Calculated properties

| crystal | case | theory | remark | result |
|---|---|---|---|---|
| isolated slab with 5 metal-atom layers built from bulk P21/c ZrO2 in the (111) orientation | lateral cell dimensions optimized, as-cut areas used, no adsorbates | one-shot HSE06 on r²SCAN+rVV10 orbitals and geometries | this method missed its lab check; the k-mesh can miss a band edge | ionisation energy (from the bulk band edge, mean of both faces) 7.92 eV |
| nonpolar o-phase (Pbcn) HfO2 (111) film with 4 layers of metal ions and vacuum on both sides | Miller indices referred to a 4.9 × 5.7 × 5.2 Å cell, clean surface | one-shot HSE06 on r²SCAN+rVV10 orbitals and geometries | this method missed its lab check; it may have no barrier to the lower form; only metastable; the k-mesh can miss a band edge | ionisation energy (from the bulk band edge, mean of both faces) 8.59 eV |
| free-standing (101) slab of polar orthorhombic (Pca21) Hf0.5Zr0.5O2 with 4 cation layers | polar axis along c, alternating Hf and Zr planes, 3 H2O adsorbed on each surface and 1 H⁺ transferred from the positive to the negative surface per 37 Å² cell | r²SCAN+rVV10 | the same calculation in HSE06 missed its lab check; sensitive to the arrangement of H; the k-mesh can miss a band edge | ionisation energy (from the bulk band edge, polarization's positive face) 6.80 eV; ionisation energy (from the bulk band edge, polarization's negative face) 5.67 eV |